Calculated properties

[r2SCAN] InGaZnO₄ with an amorphous structure, O atom (bonded to 2 In, 1 Ga and 1 Zn; 2.90 Å from the defect) at an O vacancy (charge 0; the missing O was bonded to 2 In and 1 Ga; nearest metals Ga at 1.7 Å, In at 1.9 Å, In at 2.7 Å, In at 3.5 Å and In at 3.6 Å) (remark: such values missed their lab check; a learned potential made the glass): ¹⁷O C_Q = 2.97 MHz, ηQ = 0.23